Nb5Mn4Co (space group P4/mmm); PBEsol; reflectance at 589 nm: 67.01 %; refractive index at 589 nm: 4.746; extinction coefficient at 589 nm: 4.952; refractive index at 193 nm: 0.799; extinction coefficient at 193 nm: 2.844
Au$_{6}$InSn (space group Cmmm); optB88-vdW; reflectance at 589 nm: 70.92 %; refractive index at 589 nm: 1.871; extinction coefficient at 589 nm: 4.183; refractive index at 193 nm: 1.198; extinction coefficient at 193 nm: 1.791